Simulation summary

1. the gas-phase ligand exchange Ti(CH3)2Cp2 + SiH2Cl2 → Ti(CH3)Cp2Cl + SiH2ClCH3: PBE0-D3(BJ)//ωB97X-D3(BJ) (remark: not checked against measurements; part of the path wasn't followed, so the barrier may be higher) enthalpy of activation at 298 K (singlet pathway, from separated reactants) 41.7 kJ mol⁻¹
2. reaction of Ru(OH)2Cl2 with H2O to form Ru(OH)3Cl and HCl in the gas phase: CCSD(T)//ωB97X-D3(BJ) (remark: the same calculation in ωB97M-V missed its lab check on activation energies; the saddle lies below the separated products; its basis overbinds saddles with such heavy atoms, so the barrier is probably too low) enthalpy of activation at 298 K (singlet pathway, from separated reactants) -10.7 kJ mol⁻¹
3. vapor-phase ligand metathesis of WH3F3 with SiH4 giving WH4F2 and SiH3F: PBE0-D3(BJ)//ωB97X-D3(BJ) (remark: not checked against measurements) enthalpy of activation at 298 K (singlet pathway, from separated reactants) 35.6 kJ mol⁻¹
4. gas-phase silylation Ru(C2H5)Cp(CO)2 + SiH2Cl2 → Ru(SiHCl2)Cp(CO)2 + C2H6: r2SCAN-D4//ωB97X-D3(BJ) (remark: not checked against measurements; part of the path wasn't followed, so the barrier may be higher; a lower saddle may exist) enthalpy of activation at 298 K (singlet pathway, from separated reactants) 149.0 kJ mol⁻¹